Simulation summary

| crystal | symmetry | system | method | result |
|---|---|---|---|---|
| Zn2HgTe3 | P1 | - | r2SCANh | calculated minimum vertical band gap 1.091 eV |
| InNbO4 | P2/c | uniaxially strained by +1.5% along [010], zero transverse strain | GW (G0W0@HSE06) | calculated minimum vertical band gap 5.272 eV; median energy of optical excitations 9.228 eV |
| In5GaP4Sb2 | Pmm2 | - | M06-HF | calculated minimum vertical band gap 5.051 eV |
| ordered CuGa0.5Al0.5O2 | P-3m1 | biaxially strained by +1.6% in the (0001) plane | PBE0 | calculated minimum vertical band gap 4.127 eV |
| zircon-type BiVO4 | - | biaxially strained by +1.2% in the (001) plane | PBEsol | calculated minimum vertical band gap 2.615 eV |
| C6H10O6 | C2 | under 6 GPa | revM06 | calculated minimum vertical band gap 7.833 eV |
| LiIn5S4Se4 | P-42m | under uniaxial strain of +2% in the [110] direction | PBEsol | calculated minimum vertical band gap 1.000 eV |
| Rb2AsGeH | P21/m | - | TPSS | calculated minimum vertical band gap 0.428 eV |